First-principles data

Cs2Li2BrCl3 in P-4m2 / revPBE+D3(BJ) (remark: doubtful: the cell and its end members may not have kept one structure) / alloy formation enthalpy from the P4/nmm parent compounds CsLiBr2 and CsLiCl2 7.153 meV/atom